{"formula": "methylated amorphous SiO2 with 2.8 × 10¹⁴ Si-CH3/cm² and 1.4 × 10¹⁴ OH/cm² (SiOCH model)", "case": "reaction O-H* + CoCp2 → O-Co(C5H5)* + CpH (CoCp2 = bis(cyclopentadienyl)cobalt), A = 1.45 nm² per cell", "xc": "r2SCAN+rVV10", "remark": "its electronic state is in doubt; one patch of a glass that a learned potential made; the slab may have a lower form", "Co–O bond length of the newly formed bond in the product [angstrom]": 1.80}
{"formula": "Cu native-oxide surrogate, Cu2O(100) with 5.6 bridging OH per square nanometer", "case": "reaction O-H* + CoCp2 → O-Co(C5H5)* + CpH (CoCp2 = bis(cyclopentadienyl)cobalt), A = 1.43 nm² per cell", "xc": "r2SCAN+rVV10", "remark": "its electronic state is in doubt", "Co–O bond length of the newly formed bond in the product [angstrom]": 1.84}
{"formula": "a-Al2O3 (7.2 OH/nm²)", "case": "reaction CoCp(CO)2 → Co(CO)2* + C5H5* (CoCp(CO)2 = dicarbonyl(cyclopentadienyl)cobalt), A = 1.11 nm² per cell", "xc": "r2SCAN+rVV10", "remark": "one patch of a glass that a learned potential made; other bonds change too; the product is barely a minimum; the slab has a lower form", "Co–O bond length of the newly formed bond in the product [angstrom]": 1.97, "C–Al bond length of the newly formed bond in the product [angstrom]": 2.15}